The reaction tBuCOOH → O2CtBu* + H* (by O-H scission; tBuCOOH = pivalic acid) on amorphous Al2O3 surface with an OH density of 7.2 nm⁻² (1.11 nm² cell, gas at 10 Pa) was studied in transition-state theory on rev-vdW-DF2//r2SCAN+rVV10 (remark: this method missed its lab check on sticking probabilities; includes a surface proton's move; one patch of a glass that a learned potential made; the slab has a lower form; with estimated vibrations), where its log10 of the surface reaction rate constant relative to the adsorbed state, k in s⁻¹, T = 250 °C equals 9.9. The reaction O-H* + Si(OH)(OtBu)3 → O-Si(OtBu)3* + H2O (Si(OH)(OtBu)3 = tris(tert-butoxy)(hydroxy)silane) on amorphous SiO2 with 4.1 OH per nm² (1.45 nm² cell, gas at 10 Pa) was studied in transition-state theory on rev-vdW-DF2//r2SCAN+rVV10 (remark: this method missed its lab check on sticking probabilities; one patch of a glass that a learned potential made; the slab has a lower form; with estimated vibrations), where its log10 of the surface reaction rate constant relative to the adsorbed state, k in s⁻¹, T = 250 °C equals -2.5. The reaction [C2H5O]* + RuCp2 → C5H5* + [C2H5O]Ru(C5H5) (RuCp2 = bis(cyclopentadienyl)ruthenium) at a full inhibitor layer of ethanol (bound by EtOH → C2H5O* + ½ H2; 4.7 per nm²), less one molecule per cell, on pristine Cu(111) (1.48 nm² cell, gas at 10 Pa) was studied in transition-state theory on rev-vdW-DF2//r2SCAN+rVV10 (remark: not checked against measurements; a lower path may exist; an inhibitor lifts off the surface, over an unknown barrier; from a constrained structure, not a true saddle; the true top may be higher; with estimated vibrations), where its log10 of the surface reaction rate constant relative to the adsorbed state, k in s⁻¹, T = 250 °C equals -12.8. Within transition-state theory on rev-vdW-DF2//r2SCAN+rVV10, the reaction O-H* + Hf(OtBu)4 → O-Hf(OtBu)3* + tBuOH (Hf(OtBu)4 = tetrakis(tert-butoxo)hafnium) at a full inhibitor layer of acetylacetone (enol) (bound by Hacac + OH* → C5H7O2* + H2O; 3.3 per nm²) on amorphous HfO2 with 6.7 OH per nm² (1.19 nm² cell, gas at 10 Pa) (remark: not checked against measurements; crowded by its periodic images; from a constrained structure, not a true saddle; one patch of a glass that a learned potential made; with estimated vibrations) is found to have a log10 of the surface reaction rate constant relative to the adsorbed state, k in s⁻¹, T = 250 °C of -33.3. The reaction Ru(PhEt)(Et-chd) → Ru(PhEt)* + Et-chd* (Ru(PhEt)(Et-chd) = (1-ethyl-1,4-cyclohexadiene)(ethylbenzene)ruthenium) at a full inhibitor layer of acetylacetone (enol) (bound by Hacac → C5H7O2* + ½ H2; 3.4 per nm²) on bare TiN(100) (1.78 nm² cell, gas at 10 Pa) was studied in transition-state theory on optB88-vdW//r2SCAN+rVV10 (remark: not checked against measurements; a surface atom is drawn up, over an unknown barrier; from a constrained structure, not a true saddle; its electronic state is in doubt; with estimated vibrations), where its log10 of the surface reaction rate constant relative to the adsorbed state, k in s⁻¹, T = 250 °C equals -52.3. The reaction Hf(NEtMe)4 → Hf(NEtMe)3* + NEtMe* (Hf(NEtMe)4 = tetrakis(ethylmethylamido)hafnium) at a full inhibitor layer of pyridine (bound by pyridine → pyridine*; 2.5 per nm²) on pristine Ru(0001) (1.57 nm² cell, gas at 10 Pa) was studied in transition-state theory on optB88-vdW//r2SCAN+rVV10 (remark: not checked against measurements; an unconfirmed saddle; the inhibitors move aside, over an unknown barrier; with estimated vibrations), where its log10 of the surface reaction rate constant relative to the adsorbed state, k in s⁻¹, T = 250 °C equals 3.6. Within transition-state theory on HSE06-D3(BJ)//r2SCAN+rVV10, the reaction O-[C3H9Si]* + MoCl5 → O-MoCl4* + [C3H9Si]Cl at a full inhibitor layer of (dimethylamino)trimethylsilane (bound by SiMe3(NMe2) + H* → SiC3H9* + C2H7N; 3.9 per nm²), less one molecule per cell, on amorphous Ta2O5 surface with an OH density of 4.7 nm⁻² (1.27 nm² cell, gas at 10 Pa) (remark: not checked against measurements; one patch of a glass that a learned potential made; the slab has a lower form; with estimated vibrations) is found to have a log10 of the surface reaction rate constant relative to the adsorbed state, k in s⁻¹, T = 400 °C of -7.6. The reaction BuSH → SBu* + H* (by S-H scission, opening one of the surface's Si-Si bonds; BuSH = butanethiol) on Si(100)-(2×1), with one NH2 and one H on each dimer, and every NH2 on the same side of the row (1.18 nm² cell, gas at 10 Pa) was studied in transition-state theory on optB88-vdW//r2SCAN+rVV10 (remark: r2SCAN+rVV10 missed its lab check on sticking probabilities; with estimated vibrations), where its log10 of the surface reaction rate constant relative to the adsorbed state, k in s⁻¹, T = 250 °C equals -5.2. The reaction [C2H3O2]* + WF6 → F* + [C2H3O2]WF5 at a full inhibitor layer of acetic acid (bound by AcOH + NH2* → C2H3O2* + NH3; 4.3 per nm²), less one molecule per cell, on amorphous Si3N4 with surface densities of 4.3 NH2 and 4.3 NH per nm² (1.16 nm² cell, gas at 10 Pa) was studied in transition-state theory on rev-vdW-DF2//r2SCAN+rVV10 (remark: not checked against measurements; a higher saddle may lie on the way; an unconfirmed saddle; its edge-sharing tetrahedra may be unusually reactive; one patch of a glass that a learned potential made; the slab has a lower form; with estimated vibrations), where its log10 of the surface reaction rate constant relative to the adsorbed state, k in s⁻¹, T = 400 °C equals 1.3. The reaction HfCl4 → HfCl3* + Cl* at a full inhibitor layer of acetylacetone (enol) (bound by Hacac → C5H7O2* + ½ H2; 2.4 per nm²) on pristine Pt(111) (1.67 nm² cell, gas at 10 Pa) was studied in transition-state theory on rev-vdW-DF2//r2SCAN+rVV10 (remark: not checked against measurements; with estimated vibrations), where its log10 of the surface reaction rate constant relative to the adsorbed state, k in s⁻¹, T = 250 °C equals 5.2. Within transition-state theory on optB88-vdW//r2SCAN+rVV10, the reaction Mo(PhEt)2 → C16H19Mo* + H* (by C-H scission; Mo(PhEt)2 = bis(ethylbenzene)molybdenum) at a full inhibitor layer of acetic acid (bound by AcOH → C2H3O2* + ½ H2; 7.4 per nm²) on bare W(110) (1.48 nm² cell, gas at 10 Pa) (remark: not checked against measurements; a structure isn't fully relaxed; from a constrained structure, not a true saddle; the inhibitors move aside, over an unknown barrier; with estimated vibrations) is found to have a log10 of the surface reaction rate constant relative to the adsorbed state, k in s⁻¹, T = 250 °C of -35.9. Within transition-state theory on rev-vdW-DF2//r2SCAN+rVV10, the reaction Si-H* + SiH4 → Si-SiH3* + H2 on Si0.5Ge0.5(100)-(2×1), with one H on each dimer atom (1.22 nm² cell, gas at 10 Pa) (remark: this method missed its lab check on sticking probabilities; one random arrangement of the alloy; other bonds change too; with estimated vibrations) is found to have a log10 of the surface reaction rate constant relative to the adsorbed state, k in s⁻¹, T = 250 °C of -7.6.